Calculated properties

According to DFT (r2SCAN), La3Rh2Zn (P4/mmm) has a R(450 nm) of 52 %, a R(550 nm) of 55 %, a R(633 nm) of 48 % and a R(650 nm) of 47 %. At the DFT (r2SCAN) level, V3MoMn4 (Pmmm) shows a 3d orbital population per V atom (occupied states) of 3.9, an occupied V 3d band center relative to the Fermi level of -1.89 eV, a 4d orbital population per Mo atom (occupied states) of 5.4, an occupied Mo 4d band center relative to the Fermi level of -2.78 eV, a 3d orbital population per Mn atom (occupied states) of 5.8 and an occupied Mn 3d band center relative to the Fermi level of -2.50 eV. At the r2SCAN+rVV10 level, the 57Fe Mössbauer spectrum of FeZr6Cl14 (Cmce) shows an isomer shift at Fe nuclei relative to bcc Fe of -1.07 mm/s, a quadrupolar splitting for Fe of -0.07 mm/s, an electric field gradient V_zz at Fe of -0.40 ×10²¹ V/m² and a η of the EFG at Fe of 0.87. According to DFT (r2SCAN), V3Fe2Ru2 (R-3m) has a volume of 13 Å^3/atom. According to r2SCAN with spin–orbit coupling, HfFe4Rh (F-43m) has a spin-only magnetisation of 1.49 T. At the r2SCAN+rVV10 level, C18H20Cl6N2O2Pt (P-1) shows an effective mass of holes at 8° to the b-axis of 6.4 m₀, a hole effective mass m_h* at 19° from the (100) normal of 9.8 m₀ and a m_h* at 14° from [1−11] of 22 m₀. According to DFT (r2SCAN), beta-lutetium borate has an average Bader charge of Lu of 2.30 e, an average Bader charge of B of 2.42 e and an average Bader charge of O of -1.57 e. At the DFT (r2SCAN) level, Mg5ZnGa (P4/mmm) shows a calculated band-gap energy of 0.0 eV. According to DFT (r2SCAN), NbZn12 (I4/mmm) has an elastic constant C11 of 225 GPa, an elastic constant C12 of 51.8 GPa, an elastic constant C13 of 75.1 GPa, an elastic constant C33 of 167 GPa, an elastic constant C44 of 69.7 GPa and an elastic constant C66 of 50.2 GPa. According to r2SCAN+rVV10, C9H12N2O4 (P21) has a d_NN(H–O) of 0.98 angstrom, a d_NN(H–N) of 1.02 angstrom, a d_NN(C–H) of 1.08 angstrom, a d_NN(O–N) of 1.23 angstrom and a d_NN(C–C) of 1.38 angstrom. According to DFT (r2SCAN), Hf4AuC2N (R-3m) has a mean Hf Bader volume of 12.0 Å3, a mean Au Bader volume of 25.4 Å3, a mean C Bader volume of 13.8 Å3 and a mean N Bader volume of 12.7 Å3. At the DFT (r2SCAN) level, Sc5Ir4Al (P4/mmm) shows an unscreened free-electron (Drude) plasma energy of 3.57 eV, a lowest principal unscreened plasma frequency of 3.19 eV, a ħω of the lowest plasmon of 13.29 eV, a −Re(ε)/Im(ε) at a wavelength of 633 nm of 0.39, a solar absorptance of an opaque sample of 42 % and a T_lum (film thickness 10 nm) of 32 %. According to DFT (r2SCAN), L21 TmAu2In has a 5d orbital population per Tm atom (occupied states) of 2.3, an occupied Tm 5d band center relative to the Fermi level of -3.13 eV, a 5d orbital population per Au atom (occupied states) of 9.6, an occupied Au 5d band center relative to the Fermi level of -4.99 eV, a 5s orbital population per In atom (occupied states) of 1.2 and an occupied In 5s band center relative to the Fermi level of -6.10 eV. According to DFT (r2SCAN), Na2HfSeS2 (C2/m) has a formation energy per atom of -1.7 eV per atom. According to DFT (r2SCAN), Ba3Ga3N5 (P-1) has a density-of-states mass of conduction electrons of 0.25 m₀, a conduction band effective density of states N_c at room temperature of 3.2e+18 cm⁻³, a splitting between the lowest and second-lowest conduction bands of 0.95 eV, a m_h* of 1.8 m₀, a hole DOS effective mass of 2.5 m₀ and a N_V (300 K) of 1e+20 cm⁻³. According to r2SCAN shifted to the HSE06 gap, zirconium titanate (P1) has a long-wavelength refractive index of 2.24, a high-frequency relative permittivity of 5.00, a n(589 nm) of 2.30, a static electronic birefringence of 0.121, a birefringence (λ = 589 nm) of 0.134 and a V_d of 27. As measured, ZrTiO4 (Pbcn) has a refractive index of 2.2 (film, at 500 nm).